Crystal & Symmetry & System & Method & Result & observed \\
\hline
TiS2 & C2/m & - & GFN1-xTB (tight binding) & elastic Debye temperature 370.3 K & TiS2 (P-3m1): Debye temperature 234 K (calorimetric, from T^3 term, counting one atom per mole, low-temperature heat capacity) \\
Pd2Si & P-62m & -2% biaxial strain in the (10-10) plane & DFT-PBEsol & density of states within about 0.2 eV of the Fermi level 0.201 states/eV per atom; energy relative to the unstrained cell 7.201 meV/atom; mean in-plane stress, positive in tension -4.372 GPa & - \\
YPd2Al & P63/mmc & - & r²SCAN+D3(BJ) & density of states within about 0.2 eV of the Fermi level 0.541 states/eV per atom & - \\
In₄Cu₄Se₇S & Imm2 & -2.4% uniaxial strain parallel to [010] & DFT-HSE06 & calculated smallest direct gap 0.733 eV & - \\
Zr₄TiHfSi₄ & P4/m & -1% (001) biaxial strain & DFT-r2SCAN & lattice constant a 6.894 Å; lattice constant c 3.761 Å; density 6.535 g/cm³; mean distance to the nearest neighbour 2.604 Å; shortest distance from Ti to its first shell of neighbours 2.706 Å; longest distance from Ti to its first shell of neighbours 2.706 Å & - \\
Al₄NiRh₂ & R-3m & -3% (0001) biaxial strain & DFT-PBEsol & density of states within about 0.2 eV of the Fermi level 0.261 states/eV per atom; energy relative to the unstrained cell 24.86 meV/atom; mean in-plane stress, positive in tension -9.605 GPa & - \\
InPt₂Y₂ & P4/mbm & - & DFT-HSE06 & calculated band gap 0.00 eV & - \\
Ga₃CoSc₃Ge₂ & P-62m & -1.5% uniaxial strain parallel to [1-100] & PET-MAD-S 1.6 (machine-learned potential) & energy relative to the unstrained cell 1.874 meV/atom; uniaxial stress, positive in tension -2.379 GPa & - \\